Calculated properties

crystal, method, remark, result, measured
I41/amd GdVO4(100) on I41/amd YVO4(100), r2SCAN+rVV10, -, work of separation W_sep 1.58 J m⁻²; shortest film–substrate distance 2.30 Å; interface dipole -0.08 eV, -
SnWO4(010) (Pnna) deposited on AgAlTe2(101) (I-42d), r2SCAN+rVV10 with HSE06 band edges, -, valence band lineup (SnWO4 measured from AgAlTe2) -0.73 eV; conduction band lineup (SnWO4 measured from AgAlTe2) -0.92 eV, -
K(110) in contact with GaN(11−20), r2SCAN+rVV10 with HSE06 band edges, -, n-type barrier height 0.63 eV, -
MgS0.5625Se0.4375/GaAs0.5625P0.4375 on Ge(110), HSE06 + spin-orbit coupling, -, valence band lineup (MgS0.5625Se0.4375 measured from GaAs0.5625P0.4375) -1.987 eV; calculated Eg(MgS0.5625Se0.4375) 3.889 eV; calculated Eg(GaAs0.5625P0.4375) 1.595 eV, -
TiAlN2(001) (P4/mmm) [rock salt (100)]/CdZnTe2(001) (P-4m2) [zincblende (100)] stack, r2SCAN+rVV10, this method failed a lab check: work of separation, work of separation W_sep 0.88 J m⁻², -
film of V(110) (Im-3m) on Mg2SiO4(100) (Pnma), r2SCAN+rVV10 with HSE06 band edges, this method failed a lab check: a barrier's change between two metals on one substrate, n-type barrier height 2.10 eV; p-type barrier height 4.68 eV, -
CuInSe2(110) (I-42d) deposited on CdS(110) (F-43m), HSE, -, valence band lineup (CuInSe2 measured from CdS) 1.24 eV, "the interface of CdS with CuInSe2: valence band offset = 0.8 eV (CuInSe2's edge is the higher, polycrystal, Cu-poor film surface, chemical bath deposited CdS, S/Se intermixing, photoelectron spectroscopy)"
film of Lu(10-11) (P6_3/mmc) on SnO2(110) (P4_2/mnm), r2SCAN+rVV10 with HSE06 band edges, this method failed a lab check: a barrier's change between two metals on one substrate, n-type barrier height -0.78 eV; p-type barrier height 3.63 eV, -
Ru(10-10) (P6_3/mmc)/Ba2ZnO3(001) (C2/c) stack, r2SCAN+rVV10, -, shortest film–substrate distance 2.01 Å; interface dipole 2.42 eV, -
Sc3Si5 on N-terminated diamond(110), r²SCAN, -, areal energy density of the interface 5.22 J m⁻², -
film of largely disordered RuSc on a-ZrO2, r2SCAN with HSE06 band edges, a learned potential made the glass; doubtful, p-type barrier height 4.19 eV, -
P-43m Cu3TaS4(110) on Fdd2 Sr3P4(010), r2SCAN+rVV10, -, work of separation W_sep 1.03 J m⁻²; shortest film–substrate distance 2.14 Å; interface dipole 0.86 eV, -
PtSi(100) (Pnma)/HfO2(101) (P4_2/nmc) stack, r2SCAN+rVV10, this method failed a lab check: work of separation, work of separation W_sep 1.90 J m⁻², -
Cu(111) in contact with C54-type TiSi2(001), r2SCAN+rVV10, this method failed its lab check, work of separation W_sep 3.30 J m⁻²; interfacial work of adhesion (bounded above by 2γ of the metal) 3.30 J m⁻²; wetting angle θ 39 deg, -
film of Ru3Zr on a-HfSiO4, r2SCAN with HSE06 band edges, a learned potential made the glass; doubtful, p-type barrier height 4.486 eV, -
Ag(100) (Fm-3m)/TaN(100) (Fm-3m) stack, r2SCAN+rVV10, -, work of separation W_sep 1.56 J m⁻²; shortest film–substrate distance 2.41 Å; contact potential 1.16 eV, -